Calculated properties

Formula	Symmetry	Case	Theory	Defect formation energy [eV]
Al2O3	R-3, No. 148	neutral interstitial hydrogen, 70-atom cell, O-rich	DFT-PBEsol	4.04